- Si–Si bond-breaking reaction of NH₄⁺/F⁻ with SiH₂(SiH₃)-SiH₃, a cluster model for silicon, in water, explicit solvation by 3 extra waters, 1 molar etchant in preassociated form, associative channel: LC-ωPBE-D3(BJ)/SMD//B3LYP-D4 (remark: this method missed its lab check) free energy of the pre-reaction complex with respect to the isolated reactants at 25 °C 28.8 kJ/mol, relative Gibbs energy of TS1 (Si-F formation, 25 °C, separated reactants taken as zero) 67.6 kJ/mol, ΔG for forming the first intermediate, an adduct, from the separate reactants at 25 °C 64.7 kJ/mol, ΔG(IM2) relative to isolated reactants (bond cleaved, new group on central atom, T = 25 °C) 119.9 kJ/mol, ΔG‡(TS3) relative to separated reactants (Si–O formation + 2 H transfers, 25 °C) 125.2 kJ/mol, ΔG of the product complex vs. separated reactants (25 °C) -11.4 kJ/mol
- 4-atom Ru nucleus on a Pt(111) substrate, minimum-energy configuration found, non-reacted with the surface: r2SCAN+rVV10 (remark: this method missed its lab check; includes a change of the slab's own moment; the program warned about an electronic state) island binding energy per atom with respect to well-separated adatoms (> 0 if bound) 0.41 eV, E_detach (one atom to an isolated adatom) 0.62 eV